wurtzite aluminium nitride, Sc atom occupying an Al lattice site next to a N vacancy, charge +2, spin 1/2, about Cs symmetry, nucleus: Al with 4 N at 1.88 to 1.93 Å, 5.36 Å from the atom with the most spin, mean of 2 alike by DD-PBE0 on HSE06 geometries (remark: rough, as it's sensitive to the k-mesh; the isotropic part lacks core polarization) -> ²⁷Al isotropic hyperfine coupling constant 12.3 MHz, ²⁷Al anisotropic hyperfine constant b (A∥ = a + 2b) 0.70 MHz
alpha-aluminum(III) oxide in R-3c, Ga atom occupying an Al lattice site next to a Mg atom occupying an Al lattice site, charge 0, spin 1/2, about C1 symmetry, nucleus: Al with 6 O at 1.83 to 2.00 Å, 1.95 Å from the atom with the most spin by PBEsol on HSE06 geometries (remark: the isotropic part lacks core polarization) -> ²⁷Al isotropic hyperfine coupling constant -10.7 MHz, ²⁷Al anisotropic hyperfine constant b (A∥ = a + 2b) 0.47 MHz